DFT results

hydroxylated α-Al₂O₃(0001) surface with 15.3 bridging OH groups per nm², Cl atom (in ClH2Si; bonded to Si; accepting an H bond from O) of the adsorbed product of the step O-H* + SiH2Cl2 → O-SiH2Cl* + HCl, 0.73 nm⁻² coverage / HSE06 ΔSCF on r2SCAN+rVV10 geometries (remark: its lab check passed, but had no case like this; the product may have lower forms) / BE(Cl 2p3/2) relative to E_vac of the surface prior to adsorption (single-line experimental calibration): 204.26 eV
Mg_3 cluster on graphene, lowest-energy isomer identified, without surface reaction / rev-vdW-DF2 (remark: the same calculation in r2SCAN+rVV10 missed its lab check) / energy released per atom when isolated adatoms aggregate into the cluster (positive if exothermic): 0.07 eV / adatom detachment energy (one atom, final state an isolated adatom): 0.15 eV / ΔE per atom relative to bulk metal: 1.15 eV / E_bind per atom, free-atom reference (positive = stable): 0.22 eV
gas-phase reaction Rh(acac)(cod) → Rh(cod) + acac, acac: acetylacetonate, cod: 1,5-cyclooctadiene / RPBE//PBE0-D3(BJ) (remark: not checked against measurements) / enthalpy change for the reaction at 298 K: 347.5 kJ mol⁻¹
a-SiO₂ (normal density, bond-switching model), reaction Si-O + H2O → Si-OH + H-O of one molecule with one Si-O bond, one site picked for a low-lying product, d(Si–O) = 1.64 Å, ∠Si–O–Si = 143°, attacked Si bound to 4 O, leaving O to 2 Si / transition-state theory on r2SCAN+rVV10 (remark: not checked against measurements; the glass is a bond-switching model; no tunnelling or back reaction) / log10 of the frequency factor in s⁻¹ at 25 °C, zero-point term included: 13.7 / common logarithm of the rate constant in s⁻¹ at T = 400 °C, given a molecule neighboring the bond: 4.9 / log10 of the reaction rate per bond in s⁻¹ at 400 °C, in equilibrium with the gas at 1 bar: -0.4 / log10 of the frequency factor in s⁻¹ at 400 °C, zero-point term included: 12.6 / common logarithm of the rate constant in s⁻¹ at T = 900 °C, given a molecule neighboring the bond: 7.9 / log10 of the reaction rate per bond in s⁻¹ at 900 °C, in equilibrium with the gas at 1 bar: 1.9
GaAs, manganese-for-gallium substitution (Mn_Ga), ground-state structure at each charge state q / DD-r2SCAN / defect relaxation volume for q = 0: 3.5 Å3 / rate of change of formation energy with (001) in-plane biaxial tensile strain at charge 0: -19 meV/% / strain derivative of the defect formation energy for uniaxial stress along [110] (tensile strain positive), charge state 0, minimum over defect orientations: -32 meV/% / rate of change of the formation energy with uniaxial-stress tensile strain along [110], q = 0, highest value over orientations: 13 meV/%
gas-phase dissociation PtMe3(OH)⁻ (in loosely held pieces) → PtMe3⁻ + OH / ωB97M-V//ωB97X-D3(BJ) (remark: not checked against measurements) / energy of dissociation at 0 K: 2.93 eV
(110)-oriented silicon in which every top surface atom carries one H atom, etch step (*Si)(*SiH)2SiH + CF2(g) → (*SiH)2SiH-CF2-*Si (CF2 inserting into the Si-Si back bond), A_cell = 1.25 nm² / transition-state theory on rev-vdW-DF2//r2SCAN+rVV10 (remark: r2SCAN+rVV10 missed its lab check on barriers) / log base 10 of the number of barrier crossings per second per open site from the gas at 25 °C and 1 Torr: -20.0 / log base 10 of the number of barrier crossings per second per open site from the gas at 250 °C and 1 Torr: -10.9 / log base 10 of the number of barrier crossings per second per open site from the gas at 600 °C and 1 Torr: -5.9 / decadic logarithm of the barrier-crossing rate constant in s⁻¹ from the adsorbed state at 25 °C: -12.2
layered hexagonal (held flat) AlN with Ge on 6.25% of the cation sites and compensating vacancies on 2.08% of the cation sites, stress-free, one quasi-random Al44Ge3N48 cell / r2SCAN+rVV10 / cell volume normalised by the number of cation sites: 19.49 Å3 / c/a: 1.265
bare Ru(0001), pentakis(dimethylamido)tantalum adsorbed, 1.01 nm² cell, gas at 10 Pa / transition-state theory on optB88-vdW//r2SCAN+rVV10 (remark: not checked against measurements) / log10 of the equilibrium fractional coverage by the intact molecule at 250 °C, ignoring reactions: -3.4
Ti at the fcc Al Σ5 (310)[001] symmetric tilt GB, solute swapped for an Al atom 2.4 Å from the plane of the boundary, one per 1.01 nm² of boundary area / r2SCAN (remark: this method missed its lab check; may depend on the cell's size) / segregation energy ΔE_seg from a bulk Al substitutional site (negative if bound): 0.11 eV
amorphous HfO2 with 6.7 OH per nm², reaction O-[C5H13O2Si]* + Hf(MeCp)2Me(OMe) → O-Hf(MeCp)2(OMe)* + [C5H13O2Si]Me* (Hf(MeCp)2Me(OMe) = methoxo(methyl)bis(methylcyclopentadienyl)hafnium) at a full inhibitor layer of trimethoxy(propyl)silane (bound by Si(nPr)(OMe)3 + H* → SiC5H13O2* + CH4O; 2.5 per nm²), less one molecule per cell,, 1.19 nm² cell, gas at 10 Pa / transition-state theory on HSE06-D3(BJ)//r2SCAN+rVV10 (remark: not checked against measurements; a spectator ligand has slipped on or left its metal; an unconfirmed saddle; one patch of a glass that a learned potential made; with estimated vibrations) / log10 of the rate constant from the adsorbed state in s⁻¹ at 250 °C: -10.4
c-CCCHCHCCHCHCH/Rh(111) / RPBE//rev-vdW-DF2 (remark: the same calculation in rev-vdW-DF2 missed its lab check) / ΔE_f [CH₄(g)/H₂(g) reference]: 10.96 eV
β-Si₃N₄(0001) surface with 6.0 NH₂/nm² and 6.0 NH/nm², reaction N-InMe2* + NH3 → N-InMe(NH2)* + CH4 (co-reactant's ligand exchange; following N-H* + InMe3 → N-InMe2* + CH4; the grafted In is bonded to one N and two NH2 of the surface), in-plane supercell area 1.50 nm² / r2SCAN+rVV10 / Bader net atomic charge on the reacting In atom, transition state: 1.60 e / Bader net atomic charge on the reacting C atom, transition state: -0.41 e / Bader net atomic charge on the reacting N atom, transition state: -1.22 e / Bader net atomic charge on the reacting H atom, transition state: 0.44 e
reaction MoCp(CO)2(NO)* + H* → Mo(CO)2(NO)* + CpH* on Mo(110) precovered with 11.4 H per nm², slab cell with a surface area of 1.75 nm² / r2SCAN+rVV10//rev-vdW-DF2 (remark: the same calculation in rev-vdW-DF2 missed its lab check on clean surfaces' barriers; only an estimate, as no saddle converged; the clean surface's cell may differ in width; the clean surface's value is doubtful) / transition-state destabilization relative to the clean surface, both energies referenced to the gas (positive = less stable): 2.83 eV
GaN, hydrogen interstitial defect (Hᵢ), charge 0, spin 1/2, about C3v symmetry, nucleus: Ga with 4 N at 1.94 to 1.96 Å, 3.8 Å from the atom with the most spin, mean of 3 alike / HSE06 (remark: this charge is never the stable one; rough, as it's sensitive to the k-mesh; the isotropic part lacks core polarization) / ⁶⁹Ga A-tensor eigenvalue of least magnitude: 7.75 MHz / intermediate-magnitude principal value of the ⁶⁹Ga hyperfine tensor: 8.20 MHz / largest-magnitude principal value of the ⁶⁹Ga hyperfine tensor: 11.1 MHz
Si0.5Ge0.5(100)-(2×1), with one H on each dimer atom, reaction Si-H* + BuSH → Si-SBu* + H2 (BuSH = butanethiol), 1.22 nm² cell / ωB97M-V//r2SCAN+rVV10 (remark: r2SCAN+rVV10 missed its lab check on barriers; one random arrangement of the alloy) / activation barrier from the adsorbed state: 1.98 eV / apparent activation energy relative to the separated reactants: 1.49 eV